Task: estimate the harmonic transition-state theory on RPBE//rev-vdW-DF2 result for the reaction SiH(CH3)3* → Si(CH3)3* + H* on Ru(0001) precovered with 2.5 acac per nm² (1.59 nm² cell, acac: acetylacetonate) (remark: the barrier may be far too high, as the top wasn't joined to the reactant; any barrier to entering the layer is left out; no saddle, as the path falls straight to the products; may be too fast, as any rise to the separated fragments isn't counted).
Answer: log10 of the reactive sticking coefficient at 300 °C, neglecting site blocking by the layer -15.9

Q: What does harmonic transition-state theory on RPBE//rev-vdW-DF2 give for the dissociation of adsorbed CH$_3$CH$_2$I into adsorbed CH$_3$CHI and H on Ir(111) with 1.9 preadsorbed Cp ligands per nm² (A = 1.61 nm²) (remark: the layer has a lower arrangement that the search missed; any barrier to entering the layer is left out; further bonds break past the saddle)?
A: The log10 of the reactive sticking coefficient at 300 °C, neglecting site blocking by the layer is -17.3.

Task: estimate the harmonic transition-state theory on rev-vdW-DF2 result for the reaction Ni(CH2CHCH2)(Cp)* → Ni(Cp)* + CH2CHCH2* on Ni/Si-terminated NiSi(111) precovered with 7.8 Ni per nm² (A = 1.16 nm²) (remark: this method missed its lab check on clean surfaces' barriers; the barrier may be far too high, as the top wasn't joined to the reactant; a lower path, on which other bonds change too, may exist; no saddle, as the path falls straight to the products; may be too fast, as any rise to the separated fragments isn't counted).
Answer: common logarithm of the reaction probability per molecule striking the surface from the gas at 300 °C 0.0

Task: estimate the harmonic transition-state theory on r2SCAN+rVV10//rev-vdW-DF2 result for the splitting of surface-bound SiCl$_4$ into adsorbed SiCl$_3$ and one chlorine adatom on the silicon-terminated (10$\bar{1}$2) face of TaSi$_2$ precovered with 17.7 tantalum atoms per square nanometer (A = 1.53 nm²) (remark: the same calculation in rev-vdW-DF2 missed its lab check on clean surfaces' barriers; the layer has a lower arrangement that the search missed; the surface itself rearranges; the path may rise further; only an estimate, as no saddle converged; may be too fast, as any rise to the separated fragments isn't counted; further bonds break past the saddle).
Answer: common logarithm of the reaction probability per molecule striking the surface from the gas at 300 °C 0.0